We ran r2SCAN+rVV10 on Zr(NMe2)4 adsorbed on bare TiN(111), ending in Ti (undissociated, 0.68 molecules/nm²) (remark: the slab's magnetism is unchecked; the slab's magnetism is probably much exaggerated; at best metastable, as a reacted form is lower in r2SCAN+rVV10) and found that its shortest bond from adsorbate N to surface Ti is 2.22 Å, its largest change in Zr-N bond length on adsorption is 0.191 Å, its largest change in C-H bond length on adsorption is 0.021 Å and its largest change in C-N bond length on adsorption is 0.019 Å. When the band of the Mo-Cl stretch of Cl bonded to Mo (one mode per cell) at the reacting site after the step O-H* + (O)2MoCl3* → (O)3MoCl2* + HCl (earlier: MoCl5 binds at O-H and loses Cl as HCl, then the grafted group loses Cl as HCl to another O-H) on amorphous SiO$_{2}$ with 4.1 OH/nm² (computational cell 1.5 nm² in area) is calculated with r2SCAN+rVV10 (remark: not checked against measurements; one small patch, and a learned potential made the glass; the product may have lower forms; less sure, as it couples to atoms that were held), the infrared intensity (per cell, field normal to the surface) is 32 km/mol. We ran harmonic transition-state theory on rev-vdW-DF2 on the reaction Ta(CH$_{3}$)$_{3}$Cl$_{2}$* → Ta(CH$_{3}$)$_{2}$Cl$_{2}$* + CH$_{3}$* on Si-terminated TaSi$_{2}$(10$\bar{1}$2) precovered with 3.9 N(CH$_{3}$)$_{2}$ per nm² (slab area 1.53 × 10⁻¹⁴ cm² per cell) (remark: this method missed its lab check on clean surfaces' barriers; the layer rearranges into a higher form than its reference, and a lower one may exist; getting through the layer probably has a higher barrier; may be too fast, as any rise to the separated fragments isn't counted) and found that its log10 of the forward rate constant in s⁻¹ (200 °C) is -15.5, its log10 of the forward rate constant in s⁻¹ (300 °C) is -11.4, its log10 of the forward rate constant in s⁻¹ (400 °C) is -8.6 and its log10 of the reaction probability per collision from the gas (300 °C, if the layer doesn't block it) is -24.9. When N incorporated on the O sublattice complexed with interstitial H (N$_\text{O}$–H$_\text{i}$) in bixbyite In$_{2}$O$_{3}$ (space group Ia$\bar{3}$) (spin-polarized, total moment 1 μB at charge state +1 and 0 μB at charge state 0, not the lowest-energy structure but a metastable one at charge state 0) is calculated with r2SCAN (remark: one charge is never the lowest (negative U); the host also self-traps holes; from an extrapolated curve; such barriers missed their lab check, and real ones can be far lower), the classical capture barrier from the configuration-coordinate curves (hole capture at charge 0) is 0.01 eV.